We ran GGA-PBEsol on AlTaS4 (Cmmm, #65) and found that its crystal density is 4.791 g cm⁻³, its mean nearest-neighbour distance is 2.367 Å, its cell length a is 8.011 Å, its b is 8.458 Å, its cell parameter along the c axis is 3.439 Å and its average Ta-site bond length (6 nearest neighbors) is 2.426 Å.